Relaxed structures from a DFT study of interstitial N at the Si core of the 90° Shockley partial in SiC (F-43m)

They can include metastable forms and reference structures, such as a clean host or a free molecule. Learned potentials proposed many of the starting structures, and made any amorphous part.

The host after the guest has left (288 C and 288 Si atoms), relaxed in r2SCAN:
576
Lattice="15.0888 -15.1411 0.0158 16.9147 15.1411 -0.0209 0 0 12.3218" pbc="T T T"
C 15.725 -12.926 0.016
Si 17.481 -12.293 0.026
C 12.058 -10.414 0.013
C 17.405 -10.403 0.021
Si 13.839 -9.773 0.014
Si 19.163 -9.763 0.03
C 8.437 -7.894 0.015
C 13.815 -7.873 0.011
C 19.139 -7.883 0.02
Si 20.907 -7.264 0.024
Si 10.231 -7.243 0.008
Si 15.601 -7.249 0.011
C 15.626 -5.356 0.006
C 20.919 -5.387 0.017
Si 22.691 -4.786 0.029
Si 6.586 -4.717 0.007
Si 12.065 -4.701 0.007
Si 17.417 -4.735 0.005
C 22.742 -2.9 0.025
C 27.84 -2.909 0.007
C 12.159 -2.806 0.011
Si 2.858 -2.208 0.004
C 2.625 -0.316 0.03
Si 0.821 0.321 0.004
C 27.275 2.158 0.006
C 11.074 2.336 0.019
Si 29.052 2.831 -0.004
Si 12.828 2.905 0.006
C 18.156 4.733 -0.001
C 23.549 4.673 0.028
C 7.59 4.78 0
C 12.867 4.772 0.011
Si 19.95 5.348 0.004
Si 25.352 5.322 0.004
Si 9.351 5.391 0.009
Si 14.63 5.385 0.005
C 9.339 7.247 0.009
C 19.96 7.245 0.002
C 14.631 7.262 0.008
Si 11.1 7.864 0.024
Si 16.395 7.89 0
Si 21.748 7.874 0.006
C 11.074 9.725 0.05
C 16.353 9.776 -0.005
C 21.716 9.773 -0.006
Si 12.821 10.363 0.007
Si 18.115 10.405 -0.01
Si 14.467 12.912 -0.018
Si 23.546 2.75 0.064
Si 24.514 -2.32 0.171
Si 10.898 0.493 0.184
C 25.053 -0.498 0.604
Si 8.741 0.452 1.144
C 26.589 -0.49 1.315
C 13.064 -12.933 1.549
C 18.281 -5.373 1.548
C 7.526 -5.329 1.545
Si 9.338 -4.664 1.517
Si 14.749 -4.718 1.549
C 20.136 -2.872 1.54
C 3.787 -2.844 1.542
C 14.845 -2.824 1.548
C 9.347 -2.721 1.479
Si 5.562 -2.21 1.543
Si 16.677 -2.198 1.537
Si 11.287 -2.112 1.538
C 22.165 -0.385 1.488
C 16.949 -0.314 1.511
Si 13.538 0.348 1.526
Si 18.766 0.309 1.49
Si 30.183 0.314 1.513
C 3.304 2.21 1.548
C 13.67 2.246 1.541
C 18.967 2.198 1.524
C 8.504 2.292 1.501
Si 5.049 2.846 1.549
Si 20.798 2.798 1.531
Si 15.443 2.864 1.535
C 20.845 4.701 1.542
C 26.245 4.66 1.539
C 15.503 4.75 1.542
Si 11.997 5.407 1.549
Si 17.279 5.371 1.539
C 22.657 7.233 1.549
C 17.284 7.26 1.54
Si 13.747 7.888 1.549
Si 19.061 7.881 1.539
C 13.709 9.762 1.549
C 19.02 9.774 1.532
Si 15.457 10.402 1.536
Si 20.795 10.401 1.53
C 15.367 12.287 1.524
Si 17.107 12.931 1.522
C 16.901 14.823 1.522
Si 14.828 -12.295 1.555
C 14.743 -10.403 1.554
C 20.06 -10.411 1.563
Si 11.131 -9.806 1.554
Si 16.513 -9.774 1.557
C 11.121 -7.888 1.551
C 16.487 -7.884 1.552
C 21.783 -7.906 1.562
Si 7.534 -7.253 1.556
Si 18.26 -7.258 1.555
Si 23.546 -7.295 1.563
Si 12.917 -7.243 1.554
C 23.535 -5.446 1.565
C 12.939 -5.333 1.557
Si 20.057 -4.758 1.552
Si 25.284 -4.833 1.628
Si 21.913 -2.274 1.555
Si 26.959 -2.324 1.555
C 5.353 -0.316 1.585
C 11.79 -0.268 1.604
Si 3.509 0.32 1.563
Si 26.273 2.723 1.552
Si 10.237 2.952 1.555
C 10.234 4.805 1.556
Si 22.652 5.315 1.566
Si 6.723 5.366 1.552
C 11.988 7.265 1.559
C 25.255 -2.99 1.716
C 24.386 2.102 1.656
Si 23.915 0.23 1.868
C 8.265 -0.362 2.779
Si 8.319 -2.221 2.999
C 29.284 -0.332 3.011
Si 21.335 0.264 3.018
Si 27.405 0.267 2.963
C 15.74 -12.928 3.092
Si 17.497 -12.298 3.097
C 12.053 -10.421 3.091
C 17.409 -10.412 3.094
Si 13.835 -9.777 3.091
Si 19.169 -9.783 3.096
C 8.43 -7.903 3.097
C 13.815 -7.878 3.09
C 19.136 -7.904 3.092
Si 15.601 -7.252 3.089
Si 20.898 -7.286 3.094
Si 10.22 -7.239 3.085
C 15.628 -5.359 3.085
C 20.897 -5.425 3.091
C 10.22 -5.31 3.08
Si 22.662 -4.848 3.097
Si 6.58 -4.733 3.087
Si 12.037 -4.681 3.096
Si 17.417 -4.735 3.085
C 22.666 -3.021 3.091
C 27.844 -2.894 3.102
C 6.508 -2.836 3.071
C 12.084 -2.755 3.108
C 17.515 -2.846 3.078
Si 2.865 -2.213 3.086
Si 13.987 -2.157 3.089
Si 19.311 -2.225 3.077
C 2.66 -0.322 3.088
C 14.344 -0.286 3.067
C 19.54 -0.337 3.055
Si 0.849 0.321 3.073
Si 6.273 0.341 3.095
Si 16.125 0.333 3.067
C 5.954 2.215 3.088
C 16.299 2.223 3.073
C 21.658 2.15 3.096
C 27.25 2.164 3.065
C 11.109 2.353 3.097
Si 18.094 2.842 3.07
Si 29.041 2.82 3.062
Si 7.682 2.852 3.091
Si 12.85 2.954 3.073
C 7.621 4.739 3.091
C 18.159 4.733 3.077
C 23.543 4.669 3.129
C 12.878 4.809 3.085
Si 19.951 5.345 3.082
Si 25.349 5.315 3.086
Si 9.361 5.403 3.095
Si 14.642 5.402 3.083
C 19.958 7.243 3.079
C 9.34 7.256 3.094
C 14.637 7.274 3.087
Si 11.107 7.861 3.108
Si 16.4 7.897 3.081
Si 21.745 7.866 3.084
C 11.085 9.711 3.133
C 16.356 9.781 3.077
C 21.71 9.768 3.072
Si 12.822 10.369 3.096
Si 18.117 10.406 3.073
C 18.022 12.295 3.064
Si 14.463 12.922 3.056
Si 11.227 0.486 3.216
Si 23.533 2.749 3.185
Si 24.347 -2.347 3.269
C 9.618 -0.272 3.604
C 23.838 -0.515 3.733
C 22.297 -0.506 4.405
Si 10.954 -2.157 4.544
C 26.733 -0.377 4.547
Si 13.416 0.458 4.511
C 13.051 -12.935 4.622
Si 14.825 -12.299 4.627
C 14.741 -10.407 4.631
C 20.063 -10.406 4.631
Si 11.148 -9.782 4.631
Si 16.513 -9.777 4.63
C 11.129 -7.873 4.625
C 16.486 -7.888 4.629
C 21.784 -7.894 4.633
Si 7.514 -7.277 4.639
Si 18.259 -7.263 4.627
Si 23.548 -7.281 4.649
Si 12.92 -7.236 4.626
C 7.484 -5.375 4.631
C 18.278 -5.381 4.625
C 12.941 -5.33 4.619
Si 20.052 -4.772 4.626
Si 9.27 -4.728 4.626
Si 14.75 -4.715 4.62
C 20.123 -2.897 4.62
C 3.798 -2.845 4.627
C 9.181 -2.843 4.611
C 14.847 -2.824 4.612
Si 21.896 -2.332 4.613
Si 26.954 -2.267 4.633
Si 5.571 -2.205 4.624
Si 16.672 -2.199 4.615
C 5.36 -0.312 4.615
C 16.927 -0.314 4.614
Si 3.527 0.322 4.609
Si 18.734 0.313 4.602
Si 30.164 0.313 4.569
C 3.309 2.211 4.615
C 18.948 2.201 4.616
C 13.678 2.313 4.614
Si 20.773 2.81 4.621
Si 26.343 2.803 4.638
Si 5.052 2.85 4.618
Si 15.453 2.886 4.613
Si 10.272 2.977 4.646
C 20.833 4.706 4.628
C 26.279 4.705 4.623
C 10.245 4.82 4.637
C 15.511 4.767 4.622
Si 6.724 5.38 4.615
Si 12.009 5.414 4.638
Si 17.285 5.378 4.62
C 22.641 7.225 4.631
C 11.994 7.269 4.647
C 17.289 7.265 4.621
Si 13.753 7.89 4.631
Si 19.065 7.882 4.62
C 13.715 9.76 4.63
C 19.024 9.776 4.615
Si 15.461 10.407 4.617
Si 20.799 10.401 4.614
C 15.369 12.295 4.602
Si 17.111 12.934 4.601
C 16.904 14.825 4.579
C 23.539 -5.427 4.65
Si 25.295 -4.819 4.688
C 25.272 -2.969 4.741
C 24.56 2.137 4.741
C 8.546 2.286 4.683
Si 22.638 5.319 4.65
Si 24.986 0.258 4.953
Si 9.004 0.5 5.054
Si 21.506 0.254 6.048
C 10.229 -5.335 6.149
Si 12.028 -4.672 6.128
C 12.065 -2.729 6.077
Si 13.947 -2.154 6.112
C 14.199 -0.271 6.092
C 19.623 -0.343 6.1
C 29.366 -0.334 6.123
Si 0.847 0.323 6.145
Si 16.05 0.341 6.121
Si 27.57 0.266 6.08
C 21.689 2.15 6.138
C 18.031 12.303 6.146
Si 14.469 12.915 6.143
C 15.734 -12.927 6.164
Si 17.49 -12.295 6.166
C 12.057 -10.412 6.172
C 17.41 -10.405 6.167
Si 13.839 -9.772 6.171
Si 19.167 -9.763 6.163
C 8.43 -7.9 6.18
C 13.815 -7.872 6.166
C 19.142 -7.884 6.165
Si 20.909 -7.262 6.17
Si 10.225 -7.248 6.166
Si 15.602 -7.248 6.166
C 15.626 -5.355 6.16
C 20.922 -5.386 6.17
Si 22.693 -4.786 6.188
Si 6.575 -4.727 6.176
Si 17.418 -4.735 6.162
C 22.745 -2.901 6.186
C 27.842 -2.906 6.169
C 6.493 -2.833 6.182
C 17.516 -2.845 6.154
Si 2.877 -2.204 6.17
Si 8.271 -2.181 6.169
Si 19.32 -2.225 6.151
C 2.679 -0.311 6.156
C 7.86 -0.314 6.234
Si 6.118 0.35 6.186
C 5.915 2.241 6.167
C 16.279 2.225 6.155
C 27.276 2.159 6.166
C 11.116 2.429 6.213
Si 23.544 2.747 6.227
Si 18.081 2.844 6.154
Si 29.053 2.832 6.154
Si 12.861 2.943 6.177
Si 7.619 2.95 6.168
C 18.154 4.735 6.163
C 23.546 4.67 6.191
C 7.596 4.801 6.163
C 12.884 4.803 6.178
Si 19.948 5.348 6.166
Si 25.349 5.318 6.168
Si 9.358 5.41 6.178
Si 14.644 5.402 6.168
C 19.958 7.245 6.165
C 9.342 7.26 6.175
C 14.64 7.276 6.171
Si 11.105 7.871 6.191
Si 16.402 7.899 6.163
Si 21.744 7.87 6.169
C 11.077 9.73 6.214
C 16.36 9.784 6.159
C 21.71 9.772 6.161
Si 12.824 10.368 6.17
Si 18.123 10.412 6.155
Si 24.516 -2.32 6.332
Si 10.821 0.613 6.444
C 25.054 -0.497 6.766
C 26.59 -0.488 7.476
C 9.384 -2.754 7.642
C 22.166 -0.386 7.649
Si 18.74 0.31 7.648
Si 8.762 0.575 7.605
C 13.066 -12.931 7.705
Si 14.83 -12.293 7.707
C 14.746 -10.402 7.709
C 20.043 -10.371 7.703
Si 11.132 -9.804 7.714
Si 16.516 -9.773 7.709
C 11.121 -7.886 7.708
C 16.489 -7.884 7.706
C 21.776 -7.876 7.714
Si 18.262 -7.259 7.707
Si 23.545 -7.283 7.726
Si 7.535 -7.247 7.722
Si 12.913 -7.234 7.699
C 18.282 -5.374 7.703
C 23.536 -5.437 7.728
C 7.533 -5.315 7.712
C 12.928 -5.315 7.685
Si 20.058 -4.759 7.709
Si 9.346 -4.677 7.684
Si 14.74 -4.708 7.689
C 20.136 -2.874 7.698
C 3.811 -2.823 7.72
C 14.819 -2.809 7.67
Si 21.913 -2.275 7.715
Si 26.96 -2.322 7.717
Si 5.589 -2.152 7.733
Si 16.656 -2.198 7.681
Si 11.285 -2.141 7.677
C 16.895 -0.311 7.663
Si 3.494 0.337 7.717
Si 13.465 0.348 7.691
Si 30.187 0.316 7.664
C 3.276 2.224 7.696
C 13.656 2.235 7.71
C 18.957 2.197 7.687
C 8.434 2.389 7.727
Si 26.275 2.724 7.713
Si 20.793 2.798 7.693
Si 5 2.899 7.688
Si 15.432 2.859 7.704
Si 10.208 2.973 7.739
C 15.499 4.746 7.707
C 20.844 4.703 7.704
C 26.246 4.66 7.701
C 10.224 4.824 7.733
Si 22.651 5.318 7.729
Si 6.704 5.411 7.696
Si 11.994 5.402 7.72
Si 17.277 5.371 7.704
C 22.659 7.24 7.712
C 11.989 7.263 7.727
C 17.287 7.262 7.704
Si 13.747 7.887 7.713
Si 19.066 7.888 7.703
C 13.71 9.762 7.713
C 19.031 9.784 7.699
Si 15.459 10.403 7.699
Si 20.808 10.421 7.699
C 15.369 12.289 7.684
Si 17.11 12.933 7.682
C 16.909 14.826 7.664
Si 25.285 -4.828 7.792
C 5.324 -0.262 7.757
C 11.715 -0.305 7.78
C 24.386 2.103 7.818
C 25.256 -2.986 7.879
Si 23.915 0.23 8.03
Si 27.407 0.268 9.122
Si 13.837 -9.774 9.247
C 13.814 -7.871 9.242
Si 10.229 -7.236 9.249
Si 15.601 -7.248 9.244
C 15.623 -5.354 9.234
C 10.241 -5.313 9.24
Si 12.056 -4.692 9.245
Si 17.415 -4.736 9.239
C 12.132 -2.794 9.246
C 17.506 -2.846 9.227
Si 2.856 -2.203 9.248
Si 13.989 -2.179 9.235
Si 19.305 -2.228 9.232
Si 8.583 -2.118 9.218
C 2.622 -0.31 9.237
C 9.12 -0.299 9.185
C 14.265 -0.296 9.247
C 19.531 -0.339 9.205
C 29.288 -0.33 9.168
Si 0.829 0.324 9.226
Si 16.083 0.329 9.232
Si 21.331 0.264 9.174
C 16.287 2.216 9.238
C 27.253 2.164 9.225
C 5.822 2.357 9.249
Si 18.087 2.84 9.233
Si 29.043 2.821 9.221
Si 12.797 2.868 9.249
Si 7.564 2.992 9.242
C 18.159 4.735 9.24
C 7.577 4.833 9.246
Si 25.352 5.32 9.248
Si 14.62 5.372 9.247
Si 19.955 5.353 9.244
C 14.626 7.253 9.249
C 19.972 7.259 9.242
Si 16.392 7.886 9.244
Si 21.765 7.896 9.247
C 16.353 9.773 9.239
C 21.752 9.819 9.238
Si 18.116 10.405 9.235
C 18.017 12.294 9.225
Si 14.463 12.922 9.216
C 15.725 -12.924 9.25
Si 17.477 -12.288 9.257
C 12.055 -10.419 9.25
C 17.403 -10.403 9.254
Si 19.159 -9.766 9.256
C 8.437 -7.895 9.258
C 19.132 -7.893 9.253
Si 20.894 -7.274 9.257
C 20.895 -5.417 9.253
Si 22.661 -4.843 9.26
Si 6.639 -4.65 9.256
C 22.666 -3.018 9.252
C 27.844 -2.894 9.263
C 6.632 -2.679 9.254
Si 10.869 0.36 9.301
C 11.026 2.248 9.259
C 21.658 2.151 9.255
Si 23.534 2.751 9.346
C 12.85 4.748 9.253
C 23.546 4.674 9.29
Si 9.343 5.419 9.263
C 9.336 7.269 9.261
Si 11.104 7.861 9.272
C 11.085 9.711 9.295
Si 12.821 10.368 9.258
Si 24.347 -2.345 9.43
Si 6.013 0.503 9.358
C 23.836 -0.513 9.893
Si 8.09 0.521 10.441
C 22.295 -0.504 10.563
C 26.735 -0.377 10.707
Si 30.16 0.313 10.731
C 8.441 2.327 10.747
C 16.894 14.826 10.743
C 13.049 -12.935 10.785
Si 14.821 -12.297 10.792
C 14.739 -10.403 10.793
C 20.037 -10.369 10.813
Si 11.151 -9.782 10.793
Si 16.511 -9.774 10.796
C 11.134 -7.874 10.788
C 16.484 -7.884 10.791
C 21.775 -7.875 10.805
Si 18.257 -7.262 10.794
Si 23.543 -7.275 10.814
Si 7.537 -7.244 10.797
Si 12.926 -7.239 10.788
C 18.274 -5.379 10.787
C 23.537 -5.422 10.814
C 7.538 -5.316 10.793
C 12.951 -5.34 10.783
Si 20.049 -4.772 10.79
Si 25.293 -4.818 10.849
Si 9.35 -4.673 10.793
Si 14.755 -4.721 10.781
C 20.118 -2.896 10.779
C 3.794 -2.841 10.781
C 9.387 -2.751 10.799
C 14.857 -2.831 10.773
Si 21.893 -2.33 10.773
Si 26.954 -2.267 10.793
Si 5.561 -2.157 10.782
Si 16.676 -2.203 10.773
Si 11.275 -2.143 10.817
C 5.156 -0.293 10.815
C 16.93 -0.317 10.764
Si 3.418 0.328 10.798
Si 13.43 0.35 10.804
Si 18.735 0.312 10.754
C 3.262 2.223 10.791
C 13.642 2.231 10.788
C 18.951 2.202 10.774
Si 20.777 2.814 10.78
Si 26.345 2.804 10.798
Si 4.986 2.902 10.802
Si 10.198 2.907 10.791
Si 15.427 2.853 10.779
C 15.494 4.74 10.784
C 20.839 4.714 10.787
C 26.282 4.706 10.783
C 10.219 4.774 10.792
Si 22.646 5.332 10.81
Si 6.701 5.409 10.793
Si 11.984 5.38 10.796
Si 17.275 5.366 10.781
C 11.984 7.245 10.805
C 22.659 7.248 10.791
C 17.285 7.256 10.782
Si 13.743 7.875 10.791
Si 19.064 7.882 10.781
C 13.709 9.749 10.79
C 19.027 9.775 10.774
Si 15.454 10.4 10.777
Si 20.803 10.412 10.774
C 15.362 12.29 10.762
Si 17.102 12.932 10.76
C 25.271 -2.967 10.902
C 11.581 -0.261 10.894
C 24.562 2.139 10.901
Si 24.987 0.258 11.112
C 7.795 -0.295 12.075
Si 21.509 0.255 12.206
Si 27.57 0.265 12.242
C 10.252 -5.33 12.322
C 6.505 -2.828 12.318
C 17.518 -2.844 12.318
Si 14.009 -2.185 12.32
Si 19.322 -2.223 12.312
Si 8.292 -2.143 12.255
C 14.31 -0.304 12.301
C 19.631 -0.341 12.255
C 29.366 -0.335 12.288
Si 6.043 0.33 12.312
Si 16.103 0.328 12.3
C 5.897 2.23 12.316
C 16.288 2.217 12.315
C 21.692 2.152 12.296
Si 18.086 2.843 12.313
Si 7.612 2.922 12.31
C 18.017 12.294 12.302
